Simulation summary

When scandium orthoaluminate (ScAlO3) [Pm-3m, No. 221] is calculated with HSE06 hybrid DFT, the calculated band gap is 2.9 eV.
When 2H-SnS2 [P-3m1] (-2.4% biaxial strain in the (0001) plane) is calculated with GW (G0W0 from PBE), the calculated band gap is 2.2 eV. Measurements on unstrained SnS2 (CdI2 type, P-3m1) find a band gap of 2.21 eV (indirect, optical absorption).
When AlF3 [Pm-3m] is calculated with PBE0, the calculated band gap is 10.8 eV. Experiment gives AlF3 (R-3c) a band gap of 11.0 eV (approximate value).
When InGa2N3 [P63mc] (+3% uniaxial strain along [11-20], other dimensions held) is calculated with GGA-PBEsol, the calculated band gap is 0.4 eV.